First-principles data

Formula & Symmetry & System & Theory & Result \\
\hline
orthorhombic AgAuIn$_2$ & Amm2 & - & r2SCAN+SOC & E$_{form}$ -0.1 eV atom⁻¹ \\
BaSeO4 & I41/amd & on the lattice of SrSeO4 & HISS+SOC & theoretical direct gap E$_g$,dir 7.638 eV \\
rhombohedral LaHBrI & R3m & at 1.5 GPa & SevenNet-l3i5+D3(BJ) (machine-learned potential) & average volume per atom 26 A^3/atom \\
rhombohedral cadmium dibromide & R$\bar{3}$m & - & HSE06+D3(BJ) & theoretical band gap 4.1 eV \\
Sr2AgO2I & R-3m & - & DSH & theoretical direct gap E$_g$,dir 4.664 eV \\
Cs3As2Cl9 & P-3m1 & - & hybrid DFT (HSE06) & theoretical direct gap E$_g$,dir 3.438 eV \\
SrCu2O3 & Pmmn & -0.5% uniaxial strain along [001] & DFT (PBEsol) & average DOS within approximately ±0.4 eV of the Fermi level 0.302 states/eV per atom; strain energy 0.111 meV per atom; longitudinal stress in uniaxial tension (+) or compression (−) -0.497 GPa \\
AuAgIn3Sn & Pmm2 & - & HISS & average volume per atom 24 A^3/atom \\